Simulation summary

Calculations on Na3Tl2Br5 (C2/m) with HSE06 yield an a-axis length of 15.74 angstrom, a b of 4.440 angstrom, a length of lattice vector c of 11.28 angstrom, a crystallographic density D$_{x}$ of 4.539 g/cm³, an average nearest-neighbor distance ⟨d$_{NN}$⟩ of 2.995 angstrom and a β (conventional cell) of 125.5 °.

With optB88-vdW, we obtain for a neutral Al-on-Mg antisite in MgZr2Al (P4/mmm) (36-atom cell, from the pure elements) (remark: doubtful: it includes the strain energy of another functional's geometry) an E$_{form}$ of -0.77 eV.

With r2SCAN, we obtain for platinum at the nickel position in SrVNiAs$_{2}$ (I$\bar{4}$m2) (1 in 5) a substitutional energy of -0.33 eV.

With LDA, we obtain for a neutral P vacancy (site 1 of 2) in In5P2Sb3 (Cm) (40-atom cell) (remark: doubtful) a total spin moment per cell of 0.011 μ_B and a maximum local spin moment of 0.001 μ_B.